{"formula": "FeSb2", "sg": "Pnnm", "case": "-2.25% biaxial strain in the (010) plane, other dimensions held", "xc": "PBEsol", "remark": "doubtful", "density of states within about 0.2 eV of the Fermi energy [states/eV per atom]": 0.347}
{"formula": "tetragonal TiTaC2", "sg": "P4/mmm", "xc": "PBEsol", "density of states within about 0.2 eV of the Fermi energy [states/eV per atom]": 0.292, "mean Fermi velocity ⟨vF⟩ [10⁵ m/s]": 6.863, "G_Hill [GPa]": 230.2, "Young's modulus (Voigt–Reuss–Hill average) [GPa]": 553.4, "C11 [GPa]": 603.4, "C12 [GPa]": 206.1}
{"formula": "cubic RuFeNiAl", "sg": "F-43m", "xc": "PBEsol", "density of states within about 0.2 eV of the Fermi energy [states/eV per atom]": 0.829, "mean Fermi velocity ⟨vF⟩ [10⁵ m/s]": 2.388, "spin polarisation near the Fermi level [%]": -62.88, "largest local spin magnetic moment μ_spin [μB]": 2.855}
{"formula": "hexagonal zinc telluride (ZnTe)", "sg": "P6_3/mmc", "case": "on the lattice of MnTe", "xc": "MS2", "density of states within about 0.2 eV of the Fermi energy [states/eV per atom]": 0.288, "mean Fermi velocity ⟨vF⟩ [10⁵ m/s]": 4.615}